According to r²SCAN+rVV10, monoclinic RbAg3TeSe [C2/m, No. 12] has a volume of 26.0 Å³ per atom.
At the r²SCAN level, ScCrC2 [P63/mmc] shows a calculated Eg of 0.00 eV.